At the DFT-PBEsol level, La<sub>2</sub>MnSnO<sub>6</sub> [C2/m] (-1% [100] uniaxial strain) shows a lattice constant a of 9.877 Å, a lattice constant b of 5.687 Å, a lattice constant c of 5.728 Å, a density of 6.875 g/cm³, a mean distance to the nearest neighbour of 2.126 Å and a shortest distance from Sn to its first shell of neighbours of 2.062 Å.

At the DFT-PBEsol level, Mg<sub>3</sub>MnZn<sub>2</sub>O<sub>6</sub> [P3m1] (P3m1 site ordering, fraction of unlike pairs = 25%) (remark: not the ground state) shows a lattice constant a of 3.280 Å, a lattice constant c of 15.53 Å, a density of 4.068 g/cm³ and a mean distance to the nearest neighbour of 1.982 Å.

According to DFT-r2SCAN, SC16 gallium monoarsenide (at 6 GPa) has a lattice constant a of 6.791 Å, a density of 6.136 g/cm³, a mean distance to the nearest neighbour of 2.393 Å, a shortest distance from As to its first shell of neighbours of 2.393 Å, a longest distance from As to its first shell of neighbours of 2.444 Å and a change in volume of -7.214 %. In experiments on GaAs (zincblende, F-43m) at ambient pressure, the density is 5.32 g/cm³ (300 K).

According to rev-vdW-DF2, Sn<sub>2</sub>Si<sub>3</sub>C<sub>4</sub>Ge [P3m1] ((0001) biaxial strain, ε = -2.25%) has a lattice constant a of 3.097 Å, a lattice constant c of 16.86 Å, a density of 5.245 g/cm³, a mean distance to the nearest neighbour of 2.027 Å, a shortest distance from Si to its first shell of neighbours of 1.854 Å and a longest distance from Si to its first shell of neighbours of 1.916 Å.

According to DFT-PBE, TaP (tantalum monophosphide) [P-6m2] ((0001) biaxial strain, ε = -1.2%) has a lattice constant a of 3.281 Å, a lattice constant c of 3.365 Å, a density of 11.22 g/cm³, a mean distance to the nearest neighbour of 2.534 Å, a shortest distance from P to its first shell of neighbours of 2.534 Å and a longest distance from P to its first shell of neighbours of 2.534 Å. Measurements on unstrained TaP (I41md) find a density of 11.143 g/cm³ (X-ray).

According to DFT-PBE, Er<sub>2</sub>Fe<sub>2</sub>CoCu [Amm2] has a lattice constant a of 8.197 Å, a lattice constant b of 5.079 Å and a lattice constant c of 9.065 Å.

At the DFT-PBE level, Na2TaNbO6 [P4mm] shows a lattice constant a of 3.959 Å, a lattice constant c of 8.087 Å, a density of 5.448 g/cm³ and a mean distance to the nearest neighbour of 2.068 Å.

At the DFT-r2SCAN level, CSiO<sub>4</sub> [I4<sub>1</sub>md] (+2.4% [110] uniaxial strain) shows a lattice constant a of 5.526 Å, a lattice constant c of 7.476 Å, a density of 3.030 g/cm³, a mean distance to the nearest neighbour of 1.413 Å, a shortest distance from C to its first shell of neighbours of 1.160 Å and a longest distance from C to its first shell of neighbours of 1.160 Å.

At the DFT-PBE level, Sn3GeO8 [Cmmm] (-1% uniaxial strain along [001]) shows a lattice constant a of 6.720 Å, a lattice constant b of 6.743 Å, a lattice constant c of 6.257 Å, a density of 6.521 g/cm³, a mean distance to the nearest neighbour of 1.992 Å and a shortest distance from Sn to its first shell of neighbours of 2.062 Å.

At the DFT-r2SCAN level, Hf4TiN5 [I4/mmm] (+0.5% biaxial strain in the (001) plane) shows a lattice constant a of 3.171 Å, a lattice constant c of 22.39 Å, a density of 12.27 g/cm³, a mean distance to the nearest neighbour of 2.203 Å, a shortest distance from N to its first shell of neighbours of 2.139 Å and a longest distance from N to its first shell of neighbours of 2.293 Å.

According to PBE+D3(BJ), AlPS4 [P-42c] (+2% biaxial strain in the (001) plane) has a lattice constant a of 5.804 Å, a lattice constant c of 8.433 Å, a density of 2.177 g/cm³, a mean distance to the nearest neighbour of 2.111 Å, a shortest distance from P to its first shell of neighbours of 2.077 Å and a longest distance from P to its first shell of neighbours of 2.077 Å.

At the PBE+D3(BJ) level, ordered P<sub>2</sub>S<sub>1.5</sub>Se<sub>1.5</sub> [Cm] ((001) biaxial strain, ε = +1.2%) shows a lattice constant a of 12.95 Å, a lattice constant b of 3.522 Å, a lattice constant c of 8.854 Å, a density of 3.760 g/cm³, a mean distance to the nearest neighbour of 2.314 Å and a shortest distance from Se to its first shell of neighbours of 2.318 Å.

According to DFT-PBEsol, CuN4Sc2Si [P-6m2] has a lattice constant a of 3.353 Å, a lattice constant c of 9.389 Å, a density of 4.316 g/cm³ and a mean distance to the nearest neighbour of 1.941 Å.

At the DFT-PBE level, ordered Mg<sub>0.5</sub>Zn<sub>0.5</sub>O [P-4m2] shows a lattice constant a of 3.282 Å, a lattice constant c of 4.548 Å, a density of 4.125 g/cm³ and a mean distance to the nearest neighbour of 1.991 Å.

At the PBE+D3(BJ) level, HfZrS<sub>2</sub>Se<sub>2</sub> [P-3m1] (+3% [1-100] uniaxial strain) shows a lattice constant a of 3.753 Å, a lattice constant c of 11.72 Å, a density of 5.812 g/cm³, a mean distance to the nearest neighbour of 2.613 Å, a shortest distance from Se to its first shell of neighbours of 2.660 Å and a longest distance from Se to its first shell of neighbours of 2.683 Å.

At the PBE+U level, Eu<sub>2</sub>SrNi<sub>6</sub>As<sub>6</sub> [Immm] shows a lattice constant a of 4.149 Å, a lattice constant b of 10.25 Å and a lattice constant c of 12.46 Å.